{"formula": "CsAuCdSe2", "sg": "C2/m", "case": "neutral Au-on-Cd antisite, 30-atom cell", "xc": "r²SCAN", "computed widest gap near the Fermi level [eV]": 1.812, "computed gap between filled and empty levels [eV]": 0.000}
{"formula": "Fe₂Pd₆Ag", "sg": "C2/m", "case": "(100) slab, 8.1 Å film", "xc": "LDA", "density of states within about 0.2 eV of the Fermi level [states/eV per atom]": 0.695, "spin polarisation near the Fermi level [%]": -45.35, "largest spin moment on one atom [μB]": 3.223}
{"formula": "Hf₂TiC₃", "sg": "P3̄m1", "xc": "r2SCAN+SOC", "density of states within about 0.4 eV of the Fermi level [states/eV per atom]": 0.137}
{"formula": "ordered BeS₀.₅Se₀.₅", "sg": "P4̄m2", "case": "Te-on-S substitution (Te_{S}), 1 in 16", "xc": "HSE06", "substitution energy [eV]": 1.8}
{"formula": "MgZn₂N₂", "sg": "P3̄m1", "case": "(101̄1) slab, 5.1 Å film", "xc": "optPBE-vdW", "electron affinity [eV]": 3.7}
{"formula": "YNiCuZn", "sg": "R3m", "case": "(112̄0) slab, 8.3 Å film", "xc": "rMS-RPBEl", "computed band gap [eV]": 0.0}
{"formula": "Al6N5P", "sg": "R3", "xc": "HSE06", "computed band gap [eV]": 3.8}
{"formula": "LaCuO₃", "sg": "Pbcm", "case": "(010) slab, 19.0 Å film", "xc": "HSE06", "computed band gap [eV]": 1.9}
{"formula": "Al₂B₅N₇", "sg": "C2", "case": "P-on-N substitution (P_{N}) (site 1 of 4), 7.14% P", "xc": "DD-r2SCANH", "computed widest gap near the Fermi level [eV]": 4.863, "computed gap between filled and empty levels [eV]": 4.863}
{"formula": "InSbNb₂O₈", "sg": "C2", "xc": "WC", "remark": "doubtful: it includes the strain energy of another functional's geometry", "formation energy [eV per atom]": -2.2}
{"formula": "Ti₃WAl₂C₂", "sg": "P3m1", "case": "Mo-on-Ti substitution (Mo_{Ti}) (site 2 of 3), 1 in 12", "xc": "optB86b-vdW", "remark": "doubtful: it includes the strain energy of another functional's geometry", "substitution energy [eV]": 0.8}
{"formula": "GaAl2P3", "sg": "P3m1", "case": "neutral Ga vacancy (site 2 of 2), 48-atom cell", "xc": "r²SCAN", "remark": "doubtful: the moment doesn't fit the electron count, so bands are partly filled on this k-mesh", "computed widest gap near the Fermi level [eV]": 1.235, "computed gap between filled and empty levels [eV]": 0.000}